First-principles data

With r2SCAN ΔSCF, we obtain for Al incorporated on the B sublattice paired with a vacant N site in h-BN (P6₃/mmc) (at the measured lattice, charge +1, atom: B with 2 N at 1.40 to 1.43 Å, 1.5 Å from the defect) (remark: such values missed their lab check, which had only other elements) a B 1s core-electron binding energy shift (ΔCEBE) relative to the pristine lattice of 1.22 eV, an initial-state term of ΔEB(B 1s) (defective minus perfect crystal) of 2.17 eV and a core-hole screening component of the boron 1s XPS chemical shift vs. the defect-free crystal of -0.95 eV.
With HSE06 ΔSCF on r2SCAN geometries, we obtain for B incorporated on the Si sublattice paired with Ge incorporated on the Si sublattice in 4H-SiC (P6₃mc) (4H polytype, charge -1, on the Si site with 4 C at 1.89 to 1.90 Å, atom: B with 4 C at 1.74 to 1.79 Å, part of the defect) (remark: such values missed their lab check, which had only other elements) a B 1s core-level shift with respect to B_Si in the -1 charge state of -0.03 eV.
Calculations on an As-on-B antisite paired with C incorporated on the As sublattice in cubic BAs (F-43m) (charge -1, atom: B with 1 C at 1.63 Å and 3 As at 2.07 to 2.19 Å, 1.6 Å from the defect) with PBEsol ΔSCF on r2SCAN geometries (remark: such values missed their lab check, which had only other elements; one k-point can split like atoms by about 0.3 eV) yield a B 1s core-electron binding energy shift (ΔCEBE) relative to the pristine lattice of -0.29 eV.
With RPBE ΔSCF on r2SCAN+rVV10 geometries, we obtain for a B atom (in BH2; bonded to 2 H, and to 4 Ta of the surface) of the adsorbed product of the step BH3 → BH2* + H* on bare Ta(110) (coverage 0.81 per nm²) (remark: not checked against measurements; the product may have lower forms) a B 1s BE shift from B with 3 bonded H neighbors in BH₃ vapor (WF of the adsorbate-free surface added) of -5.49 eV.